Simulation summary

With r²SCAN, we obtain for Cr1 Ga1 Ni14 (space group P4/mmm, tetragonal) a magnetic moment of 0.33 μB/atom.